First-principles data

Calculations on cleavage fracture on (100) planes in cubic BP (boron monophosphide) [F-43m, #216] with DFT-r2SCAN (remark: this method missed its lab check; may depend on the slab's thickness; leaves out plastic flow and lattice trapping) yield a minimum Griffith mode-I fracture toughness over crack-front directions of 1.36 MPa m^0.5 and a maximum Griffith mode-I fracture toughness over crack-front directions of 1.37 MPa m^0.5.